initially bare GaAs(110), after adsorbing 5.9 F per nm², removal of one surface atom as AsF3(g), 1.35 nm² cell by rev-vdW-DF2//r2SCAN+rVV10 (remark: not checked against measurements; a rebuilt layer, which a real surface needn't reach; an upper bound) => energy of removal at the most favourable site found, using surface ligands where any are needed 3.62 eV
initially bare tetragonal SrTiO3(001), TiO2-ended, after adsorbing 9.9 HCl per nm², removal of one surface atom as TiCl4(g), 1.21 nm² cell by r2SCAN+rVV10 (remark: not checked against measurements; a rebuilt layer, which a real surface needn't reach; an upper bound) => energy of removal at the most favourable site found, using surface ligands where any are needed 3.82 eV
O-adsorbed Ta(110) (θ = 9.8 O/nm², initially adsorbate-free surface), removal of one surface atom as Ta(g), periodic surface cell, 0.92 nm² in area by r2SCAN+rVV10 (remark: not checked against measurements; an upper bound) => energy of removal at the most favourable site found, using surface ligands where any are needed 8.26 eV
bare ZrN(100) following hydrogen adsorption, 28.6 × 10¹⁴ cm⁻² H added, removal of one surface atom as NH3(g), periodic surface cell, 0.84 nm² in area by r2SCAN+rVV10 (remark: not checked against measurements; a rebuilt layer, which a real surface needn't reach; an upper bound) => energy of removal at the most favourable site found, using surface ligands where any are needed 2.28 eV
initially bare W(100), after adsorbing 7.5 F per nm², removal of one surface atom as WF6(g), 0.80 nm² cell by r2SCAN+rVV10 (remark: not checked against measurements; an upper bound; r2SCAN+rVV10's magnetism here may be an artefact) => energy of removal at the most favourable site found, using surface ligands where any are needed 9.42 eV
Al2O3 (amorphous, initially bare) after HBr adsorption to a surface coverage of 2.7 per square nanometer, removal of one surface atom as H2O(g), periodic surface cell, 1.11 nm² in area by HSE06//r2SCAN+rVV10 (remark: not checked against measurements; a rebuilt layer, which a real surface needn't reach; an upper bound; one patch of a glass that a learned potential made) => energy of removal at the most favourable site found, using surface ligands where any are needed 2.16 eV
diamond(111), with one H on each top C atom, after adsorbing 9.1 O per nm², removal of one surface atom as CO2(g), periodic surface cell, 0.88 nm² in area by RPBE//r2SCAN+rVV10 (remark: not checked against measurements; an upper bound) => energy of removal at the most favourable site found, using surface ligands where any are needed 2.73 eV
bare In0.5Ga0.5As(110) following chlorine adsorption, 4.1 × 10¹⁴ cm⁻² Cl added, removal of one surface atom as InCl3(g), periodic surface cell, 1.46 nm² in area by r2SCAN+rVV10 (remark: not checked against measurements; a rebuilt layer, which a real surface needn't reach; an upper bound; the alloy is an ordered stand-in) => energy of removal at the most favourable site found, using surface ligands where any are needed 3.04 eV
initially bare Au(100), after adsorbing 11.9 S per nm², removal of one surface atom as Au(g), 1.34 nm² cell by rev-vdW-DF2//r2SCAN+rVV10 (remark: not checked against measurements; a rebuilt layer, which a real surface needn't reach; an upper bound) => energy of removal at the most favourable site found, using surface ligands where any are needed 3.63 eV
bare InP(110) following iodine adsorption, 2.7 × 10¹⁴ cm⁻² I added, removal of one surface atom as InI(g), periodic surface cell, 1.47 nm² in area by RPBE//r2SCAN+rVV10 (remark: not checked against measurements; a rebuilt layer, which a real surface needn't reach; an upper bound) => energy of removal at the most favourable site found, using surface ligands where any are needed 1.43 eV
initially clean bixbyite In2O3(111) with 3.4 O atoms per nm² each replaced by 2 F, removal of one surface atom as InF3(g), periodic surface cell, 1.78 nm² in area by HSE06//r2SCAN+rVV10 (remark: not checked against measurements; an upper bound) => energy of removal at the most favourable site found, using surface ligands where any are needed 4.46 eV
initially bare Ge(100), with buckled dimers (p(2×2)), after adsorbing 3.1 S per nm², removal of one surface atom as GeS(g), 1.28 nm² cell by RPBE//r2SCAN+rVV10 (remark: not checked against measurements; a rebuilt layer, which a real surface needn't reach; an upper bound) => energy of removal at the most favourable site found, using surface ligands where any are needed 1.65 eV
F-adsorbed Cu(100) (θ = 15.8 F/nm², initially adsorbate-free surface), removal of one surface atom as Cu(g), periodic surface cell, 1.01 nm² in area by rev-vdW-DF2//r2SCAN+rVV10 (remark: not checked against measurements; a rebuilt layer, which a real surface needn't reach; an upper bound) => energy of removal at the most favourable site found, using surface ligands where any are needed 3.49 eV
I-covered CoSi2(111), Si-Co-Si trilayer terminated (8.2 I per nm², starting from the bare surface), removal of one surface atom as CoI3(g), periodic surface cell, 1.10 nm² in area by r2SCAN+rVV10 (remark: not checked against measurements; an upper bound) => energy of removal at the most favourable site found, using surface ligands where any are needed 4.84 eV
Ir(111), with a quarter layer of O in fcc hollows (2×2), after adsorbing 11.8 F per nm², removal of one surface atom as IrF3(g), 1.02 nm² cell by RPBE//r2SCAN+rVV10 (remark: not checked against measurements; a rebuilt layer, which a real surface needn't reach; an upper bound; r2SCAN+rVV10's magnetism here may be an artefact) => energy of removal at the most favourable site found, using surface ligands where any are needed 2.27 eV
GaN(0001) having three Ga–OH and one Ga–H2O per four top-layer Ga atoms, with 5.7 Ga–OH per nm² then converted to Ga–Cl, removal of one surface atom as GaCl3(g), periodic surface cell, 1.05 nm² in area by r2SCAN+rVV10 (remark: not checked against measurements; a rebuilt layer, which a real surface needn't reach; an upper bound; the polar slab has an unscreened field; the starting surface has a lower form) => energy of removal at the most favourable site found, using surface ligands where any are needed 6.06 eV
pristine rutile GeO2(110) after substitution of 2 Br for each of 5.6 O/nm², removal of one surface atom as GeBr4(g), periodic surface cell, 1.07 nm² in area by rev-vdW-DF2//r2SCAN+rVV10 (remark: not checked against measurements; a rebuilt layer, which a real surface needn't reach; an upper bound; sensitive to the slab's thickness) => energy of removal at the most favourable site found, using surface ligands where any are needed 0.92 eV
Si0.5Ge0.5(100)-(2×1), with one Cl on each dimer atom, after adsorbing 6.5 O per nm², removal of one surface atom as SiCl2(g), 1.23 nm² cell by RPBE//r2SCAN+rVV10 (remark: not checked against measurements; a rebuilt layer, which a real surface needn't reach; an upper bound; one random arrangement of the alloy) => energy of removal at the most favourable site found, using surface ligands where any are needed 2.08 eV
MoS2 nanosheet one layer thick, carrying 1.4 H adatoms per square nanometre, removal of one surface atom as H2S(g), periodic surface cell, 1.40 nm² in area by r2SCAN+rVV10 (remark: not checked against measurements; an upper bound) => energy of removal at the most favourable site found, using surface ligands where any are needed 0.28 eV
F-adsorbed Nb(110) (θ = 9.8 F/nm², initially adsorbate-free surface), removal of one surface atom as NbF3(g), periodic surface cell, 0.92 nm² in area by RPBE//r2SCAN+rVV10 (remark: not checked against measurements; an upper bound) => energy of removal at the most favourable site found, using surface ligands where any are needed 5.79 eV
AlN(10-10) with OH singly capping each uppermost Al and H singly capping each uppermost N, at an adsorbed HF loading of 8.6 per nm², removal of one surface atom as AlF3(g), periodic surface cell, 0.93 nm² in area by rev-vdW-DF2//r2SCAN+rVV10 (remark: not checked against measurements; a rebuilt layer, which a real surface needn't reach; an upper bound; the starting surface has a lower form) => energy of removal at the most favourable site found, using surface ligands where any are needed 3.70 eV
Si(110):H, one H on each top Si atom, after substituting I for 0.8 H per nm², removal of one surface atom as SiI(g), periodic surface cell, 1.25 nm² in area by r2SCAN+rVV10 (remark: not checked against measurements; an upper bound) => energy of removal at the most favourable site found, using surface ligands where any are needed 5.72 eV
HF/β-Si3N4(0001) (reconstructed, initially bare, HF coverage 4.7 nm⁻²), removal of one surface atom as NH3(g), periodic surface cell, 1.50 nm² in area by r2SCAN+rVV10 (remark: not checked against measurements; a rebuilt layer, which a real surface needn't reach; an upper bound) => energy of removal at the most favourable site found, using surface ligands where any are needed 6.20 eV
H-adsorbed Rh(100) (θ = 3.5 H/nm², initially adsorbate-free surface), removal of one surface atom as Rh(g), periodic surface cell, 1.15 nm² in area by RPBE//r2SCAN+rVV10 (remark: not checked against measurements; an upper bound) => energy of removal at the most favourable site found, using surface ligands where any are needed 5.52 eV